r2SCAN+rVV10 gives Al32Y8O60 glass (remark: a learned potential made the glass) a specific mass of 3.60 g/cm^3.